Calculated properties

formula; symmetry; system; functional; remark; calculated band gap [eV]
Sr₂Pb; Pnma; (001) facet, 15.1 Å film; r2SCAN+SOC; doubtful: the gap is so narrow that the bands may be crossed or inverted; 0.04
Zr₂InN; R3̄m; (112̄0) facet, 9.8 Å film; HSE12s; -; 0.00
Mn₃Re₃Cd₂Ge₄; Cmmm; -; DFT-r2SCAN; -; 0.00
VFe4AlSi2; R-3m; -; HSE12s; -; 1.24